According to r2SCAN on r2SCAN+rVV10 geometries, an F atom (in F3Si; bonded to Si; one of 2 alike) of reacted SiF4 (split into F3Si (on O and Ti) and F (on Ti)) on clean (101)-oriented anatase-type TiO<sub>2</sub> surface (0.86 nm⁻² coverage) (remark: other products may be lower) has a ground-state QTAIM charge of F of -0.82 e, a q<sub>Bader</sub>(F) with the core hole (hole charge included) of 0.02 e, an adsorbate's uptake of Bader electrons in response to core ionisation (overstates the charge transfer) of 0.16 and a range (max − min) of F 1s shifts over like atoms in the initial-state approximation of 0.05 eV.
At the r2SCAN on r2SCAN+rVV10 geometries level, a surface F atom (bonded to Hf of the adsorbate; 0.7 Å above the adsorbate-free surface's top heavy atom) beside reacted HfCp(NMe2)3 (split into C9H17FHfN2 (with F from the slab, with no bond to the surface) and C2H6N (on Si)) on Si(100)-(2×1):F with F–Si–Si–F dimers (0.85 nm⁻² coverage) (remark: other products may be lower) shows a ground-state QTAIM charge of F of -0.76 e and a q<sub>Bader</sub>(F) with the core hole (hole charge included) of -0.01 e.
At the r2SCAN on r2SCAN+rVV10 geometries level, an F atom (bonded to W; one of 3 alike) of intact adsorbed WF6 on amorphous HfO<sub>2</sub> surface with F at an areal density of 6.7 atoms/nm² (0.84 nm⁻² coverage) (remark: one small patch, and a learned potential made the glass; the surface is metastable, as it has a lower form; a bond of the surface opens) shows a ground-state QTAIM charge of F of -0.55 e, a q<sub>Bader</sub>(F) with the core hole (hole charge included) of 0.07 e, an adsorbate's uptake of Bader electrons in response to core ionisation (overstates the charge transfer) of 0.29 and a range (max − min) of F 1s shifts over like atoms in the initial-state approximation of 0.17 eV.
According to r2SCAN on r2SCAN+rVV10 geometries, an F atom (in F5W; bonded to W) of the adsorbed product of the step O-H* + WF6 → O-WF5* + HF on (0001) face of SiC (4H polytype) bearing one OH per uppermost Si atom (1.02 nm⁻² coverage) (remark: an idealized termination; the product may have lower forms) has a ground-state QTAIM charge of F of -0.60 e.
According to r²SCAN, an added F atom (bonded to 1 Zr at 2.15 Å and 3 Ti at 2.18 to 2.22 Å; 1.1 Å outside the electrode's outer plane that the polarization points towards) at F on O's site (1.1 Å outside the electrode's outer plane that the polarization points towards) in a stack of orthorhombic Hf0.5Zr0.5O2 between TiN(111) electrodes (remark: one small model of the interface; includes a wider rearrangement of the stack; atoms move off their sites; the stack's own moments are left out) has a ground-state QTAIM charge of F of -0.84 e.
At the r2SCAN on r2SCAN+rVV10 geometries level, an F atom (bonded to Mo, and to Al of the surface; one of 3 alike) of intact adsorbed MoF6 on adsorbate-free Al(111) (0.91 nm⁻² coverage) (remark: at best metastable, as a reacted form is lower) shows a ground-state QTAIM charge of F of -0.87 e, a q<sub>Bader</sub>(F) with the core hole (hole charge included) of -0.11 e, an adsorbate's uptake of Bader electrons in response to core ionisation (overstates the charge transfer) of 0.49 and a range (max − min) of F 1s shifts over like atoms in the initial-state approximation of 0.31 eV.
According to r²SCAN, an extra F atom in amorphous Ru80P20 (in one cell, at the highest saddle of the easiest endless path, with nearby atoms Ru 2.09, Ru 2.16, Ru 2.19, Ru 2.24 Å away) (remark: a learned potential made the glass) has an atoms-in-molecules (AIM) net charge on the F atom of -0.73 e, a partial atomic volume Ω_F (rough estimate) of 13.8 Å^3 and a maximum host-atom displacement (Ru atom) of 1.08 angstrom.
At the r2SCAN on r2SCAN+rVV10 geometries level, an F atom (bonded to C; F-C 1.35 Å; one of 2 alike) of intact adsorbed hexafluorobutadiene on bare cubic TaN(100), distorted (coverage 0.65 per nm²) (remark: the thin slab distorts; the surface is metastable, as it has a lower form; at best metastable, as a reacted form is lower) shows a ground-state QTAIM charge of F of -0.65 e, a q<sub>Bader</sub>(F) with the core hole (hole charge included) of 0.01 e, an adsorbate's uptake of Bader electrons in response to core ionisation (overstates the charge transfer) of 0.63 and a range (max − min) of F 1s shifts over like atoms in the initial-state approximation of 0.21 eV.
At the r2SCAN on r2SCAN+rVV10 geometries level, an F atom (bonded to Sn, and to 2 Cu of the surface) of intact adsorbed SnF4 on adsorbate-free Cu(111) (1.14 nm⁻² coverage) (remark: partly dissociated, with a bond stretched by over 18%) shows a ground-state QTAIM charge of F of -0.77 e, a q<sub>Bader</sub>(F) with the core hole (hole charge included) of -0.09 e and an adsorbate's uptake of Bader electrons in response to core ionisation (overstates the charge transfer) of 0.37.